| crystal | symmetry | case | theory | remark | result |
|---|---|---|---|---|---|
| aqueous Si(OH)3-CH2SiH3 + HF2⁻ reaction (Si-C bond broken, SiC or SiCO cluster model) | - | 1 further explicit water, etchant at 1 mol/L, associative path | r2SCAN-D4/SMD//B3LYP-D4 | this method missed its lab check; the change with temperature is unreliable; B3LYP-D4 and ωB97M-V disagree, so the saddle may be misplaced; with so few waters the separated reactants lie too high, so the etchant seems too reactive | log10 of the reaction rate per bond in 1/s from the Eyring equation at 80 °C with 1 M etchant -6.6 |
| CuAl | C2/m, #12 | Cu(i) defect, non-split, open-site interstitial, lowest E_f of those found, lattice angle β of 125° | r2SCAN + dilute-defect thermodynamics | not checked against measurements | effective formation energy at 300 °C in the stoichiometric crystal 0.53 eV; apparent defect formation energy at 300 °C, 0.2 at.% excess Al 0.79 eV; apparent defect formation energy at 300 °C, 0.2 at.% excess Cu 0.31 eV |
| gas-phase reaction Zn(NEtMe)2 + NH3 → Zn(NH2)(NEtMe) + HNEtMe | - | - | PBE0-D3(BJ) | - | imaginary frequency of the transition state (absolute value) 1313 cm⁻¹; breaking N-H bond length in the transition state 1.281 angstrom; breaking Zn-N bond length in the transition state 2.013 angstrom; N-H distance of the forming bond at the TS 1.336 angstrom; Zn-N distance of the forming bond at the TS 2.030 angstrom |
| insertion reaction MoCl4 + SiH2 → Mo(SiH2Cl)Cl3 in the gas phase | - | - | ωB97X-D3(BJ) | - | q_Hirshfeld(Mo) in the product 0.49 e; q_Hirshfeld(Si) in the product 0.17 e |
| Si(100)-(2×1), with one H on each dimer atom | - | Cl atom (in Cl3Zr; bonded to Zr; one of 3 alike) of the adsorbed product of the step Si-H* + ZrCl4 → Si-ZrCl3* + HCl, coverage 0.85 per nm² | r2SCAN on r2SCAN+rVV10 geometries | the product may have lower forms | atoms-in-molecules (AIM) charge on Cl in the ground state -0.60 e; Bader charge on Cl in the core-hole state, including the charge of the hole 0.08 e; Bader electrons gained by the adsorbate upon core-hole creation (overestimates the charge transfer) 0.32; range of initial-state Cl 2p3/2 core-level shifts among like atoms (max − min) 0.07 eV |
| Co grown pseudomorphically on Ni(111) | - | - | r2SCAN+rVV10 | this method missed its lab check on wetting; the reference is hcp Co, though this method puts fcc lower | per-atom energy of deposited monolayer 1 relative to the unstrained bulk metal (negative if the film wets the substrate) 0.10 eV; Δγ for the first monolayer, bulk-metal reference 0.31 J m⁻² |
| amorphous gallium zinc oxide with an atomic Ga:Zn ratio of 1:1 | - | Ga atom (bonded to 4 O; 3.96 Å from the defect) at interstitial H (charge +1; as a hydroxyl; nearest metals Ga at 2.4 Å, Ga at 2.4 Å, Ga at 2.9 Å, Ga at 3.1 Å and Ga at 3.7 Å) | LAK on r2SCAN geometries | such values missed their lab check; a learned potential made the glass | ⁷¹Ga quadrupolar coupling constant C_Q 13.5 MHz |
| 4H-silicon carbide | - | P(C)-O(i) pair, 4H polytype, charge -1, Cs symmetry, local vibrational mode: the only one found about its light atoms, mainly a stretch of Si-O | HSE06 at r2SCAN's lattice | the structure may be metastable in r2SCAN | harm. freq. 1025 cm⁻¹ |
| rock-salt MgO with 4 Be for Mg in 16 formula units | - | one quasi-random cell, (001) film clamped to the lattice of NbN, space group P1, pseudocubic axes a ≤ b | r2SCAN+rVV10 | not checked against measurements; the rock-salt cell is far from its ideal form; includes local shifts around the defects | mean Mg polar displacement along the a axis 0.108 angstrom; mean polar off-centring of magnesium along the b axis 0.066 angstrom; average Mg polar off-centering along c 0.008 angstrom; ionic polarization calculated from formal charges 27.6 μC/cm2 |
| a-InGaZnO4 cooled at a rate of 270 × 10¹² K/s | - | O atom (bonded to 1 In and 2 Ga at 1.80 to 2.16 Å), quenched sample no. 5, free of defects | LAK on r2SCAN geometries | such values missed their lab check; a learned potential made the glass | electric quadrupole coupling constant C_Q of the O-17 nucleus 4.26 MHz |
| amorphous indium zinc oxide with an atomic In:Zn ratio of 1:3 | - | O atom (bonded to 2 In and 2 Zn; 2.79 Å from the defect) at an O vacancy holding two H (charge +2; as one H on metal and a hydroxyl; the missing O was bonded to 2 In and 2 Zn; nearest metals Zn at 1.8 Å, Zn at 2.3 Å, In at 2.5 Å, In at 2.6 Å and Zn at 2.8 Å) | r²SCAN | not checked against measurements; a learned potential made the glass; without the cell's charged background, about 0.2 eV higher per unit of positive charge; with the core hole its sign may differ | O 1s BE shift (initial state only) vs. mean O BE of the defect-free film 0.54 eV; O 1s binding energy shift without final-state effects, relative to the same atom in the absence of the defect 0.27 eV |
| W-substituted InGaZnO4 (R3m, 25% of the In sublattice, 3.1×10²¹ cm⁻³) | - | periodically doped crystal, Ga and Zn segregated by layer, neutral dopants, cell held at the pristine r2SCAN size and shape, no spin-orbit interaction | r²SCAN | not checked against measurements; dopant states pin the Fermi level, so the carrier count is an estimate | total magnetic moment per dopant 2.79 Bohr magnetons; magnetic moment of the tungsten atom 2.12 Bohr magnetons; local magnetic moment on the neighbors of W 0.04 Bohr magnetons |
| O-vacancy defect near the interface of an amorphous SiO2 film on amorphous InGaZnO4 (model #2) | - | 3.2 Å from interface 1 in a-InGaZnO4, coordinated by 2 Ga and 1 Zn | TASK | one site in one model; shallow levels aren't counted; a nearby site is lower; a lower state of another sort isn't counted; a lower structure may be missing | q(E_F = E_VBM), a-InGaZnO4 2 e; stable charge state at the CBM of amorphous InGaZnO4 0.00 e |
| (10-10)-oriented β-phase Si3N4, starting from a bare surface, with 1.5 adsorbed Cl per square nanometer | - | reaction HCl(g) → Cl(surface) + 1/2 H2(g), lateral cell area of 1.32 nm² | RPBE//r2SCAN+rVV10 | not checked against measurements; a rebuilt layer, which a real surface needn't reach | coverage-averaged reaction energy, 0 → this coverage -2.08 eV |
| Sr/Mo co-substituted Pca2₁ ZrO2 (Sr on 6.25% of cation sites, Mo on 6.25% of cation sites) | - | σ = 0, single SQS configuration, Zr28Sr2Mo2O64 | r²SCAN | not checked against measurements; the polar phase is strongly distorted | cell parameter a 5.338 angstrom; cell length b 5.111 angstrom; c-axis length 5.137 angstrom |
| reaction CH2CCH2* + O* → CH2CCH* + OH* on the Mo(321) surface | - | - | harmonic transition-state theory on optB88-vdW//rev-vdW-DF2 | the same calculation in rev-vdW-DF2 missed its lab check on barriers | 200 °C forward rate constant per site at unit coverages, log10(k/s⁻¹) 1.4; 300 °C forward rate constant per site at unit coverages, log10(k/s⁻¹) 3.5; 400 °C forward rate constant per site at unit coverages, log10(k/s⁻¹) 4.9; log10 k_b (s⁻¹ per site, unit coverages) at 300 °C 3.0 |